| crystal | functional | remark | lg(k$_{des}$/s⁻¹) at T = 200 °C | lg(k$_{des}$/s⁻¹) at T = 300 °C | lg(k$_{des}$/s⁻¹) at T = 400 °C |
|---|---|---|---|---|---|
| SiHCl$_3$/Mo(110) | detailed balance with unit sticking on r2SCAN+rVV10//rev-vdW-DF2 | the same calculation in rev-vdW-DF2 missed its lab check on binding energies; some starts fell apart, so it may be short-lived | 8.9 | 10.1 | 10.9 |